First-principles data

According to DFT-PBE, NaLaCu10 (space group P6/mmm) has a density of states within about 0.4 eV of the Fermi level of 0.416 states/eV per atom.